Simulation summary

formula, space group, functional, intensity reflection coefficient at 450 nm [%], intensity reflection coefficient at 550 nm [%], intensity reflection coefficient at 633 nm [%], intensity reflection coefficient at 650 nm [%]
Al5GaAg, "P4/mmm, tetragonal", r2SCAN, 83, 82, 80, 80
SnAs3, "R-3m, rhombohedral", r2SCAN, 50, 48, 47, 47
NaCl-type BiHo, -, r2SCAN+rVV10, 41, 41, 41, 41
TiVW2, Immm, r2SCAN, 52, 54, 56, 56
Ho5Si3B, P63/mcm, r2SCAN, 44, 45, 46, 46
SrMg9Pt2, I41/amd, r2SCAN, 66, 72, 74, 74
Au2LaCa, "P21/m, monoclinic", r2SCAN, 30, 56, 60, 60
Ca2CuAu4Ga3, P-4m2, r2SCAN, 62, 68, 71, 71
Er2Zn17, R-3m, r2SCAN, 66, 59, 59, 60
SnIn2La, "P4/mmm, tetragonal", r2SCAN, 62, 72, 73, 73
Ir3RuCa2Si4, "P-4m2, tetragonal", r2SCAN, 50, 53, 55, 55
AlPdRhMn, "I-4m2, tetragonal", r2SCAN, 56, 58, 57, 57
ZrWIr6, P-6m2, r2SCAN, 60, 58, 58, 58
spinel Ni3O4, -, r2SCAN+U, 21, 29, 39, 41
AgPt4La2P3, "P-4m2, tetragonal", r2SCAN, 45, 44, 43, 42
AlCuPdHf, "F-43m, cubic", r2SCAN, 34, 44, 57, 58
Sn4Pt3Rh, "P2/m, monoclinic", r2SCAN, 54, 53, 57, 58
FeMn4V3, "P4/mmm, tetragonal", r2SCAN, 50, 47, 46, 47
Ag4SbTe4, "C2/m, monoclinic", r2SCAN+rVV10, 57, 51, 44, 44
Sc8PSe4S3, "R-3m, rhombohedral", r2SCAN, 13, 35, 53, 56
SnGaInAu3, "P21/m, monoclinic", r2SCAN, 77, 80, 80, 80
In6ZrSc, "P4/mmm, tetragonal", r2SCAN, 57, 65, 63, 62
InGd2Ge2, "P4/mbm, tetragonal", r2SCAN, 51, 51, 49, 49
Zn3Ba2Ge5, "Ibam, orthorhombic", r2SCAN, 54, 52, 54, 55